Simulation summary

anatase titania in I41/amd, No. 141, iron at the titanium position, μ_tot(q = -1) = 5 μB, μ_tot(q = -2) = 4 μB / DD-r2SCAN (remark: from an extrapolated curve; such values missed their lab check) / lattice relaxation energy in charge state -2, starting from the relaxed structure of charge state -1: 0.50 eV / Huang–Rhys factor in charge state -2, starting from the geometry of charge state -1: 7.0